DFT results

Calculations on SrCuMnGe2 in #119 (+1% [001] uniaxial strain) with PBEsol+DMFT yield a highest long-lived on-site d-electron moment in the paramagnetic (PM) phase of 3.145 Bohr magnetons and a largest instantaneous d-shell magnetic moment of 3.373 Bohr magnetons. With PBEsol+DMFT, we obtain for MgCr2Cl6 in #12 a highest long-lived on-site d-electron moment in the paramagnetic (PM) phase of 3.942 Bohr magnetons and a largest instantaneous d-shell magnetic moment of 3.990 Bohr magnetons.